First-principles data

formula, symmetry, theory, result
HTeO3, Pna21, r2SCAN+D4, exfoliation energy 37.8 meV/Å²
Zr2HfC3, Immm, DFT (r2SCAN), formation energy -1.03 eV/atom
Mg2Ni3P, R-3m, DFT (r2SCAN), formation energy -0.48 eV/atom
Ir3Pd9Al8Bi4, P-42m, DFT (r2SCAN), volume 17.3 Å³/atom
Mo4Zn2CuRb3O16, I-42d, DFT (r2SCAN), density 4.30 g/cm³; energy above competing phases 9 meV/atom; cohesive energy 5.00 eV/atom
ReNb3AgY11O28, P1, hybrid DFT (HSE06), computed band gap with spin-orbit coupling 1.94 eV; density 5.72 g/cm³; energy above competing phases 34 meV/atom
(110)-oriented Sn4Y surface, I4/m, DFT (r2SCAN), work function 4.36 eV
Ru2Ta3O10, P21/c, DFT (r2SCAN), density 8.79 g/cm³; energy above competing phases 65 meV/atom; cohesive energy 6.72 eV/atom; states at Fermi level 0.13 per eV per atom